Simulation summary

Ni2CoGe in I4/mmm by r2SCAN -> nearest neighbours (Co–Co) 2.49 Å, nearest neighbours (Ni–Ge) 2.49 Å
Sr3SnAt2 in Immm by r²SCAN+rVV10 -> volume 41.8 Å³/atom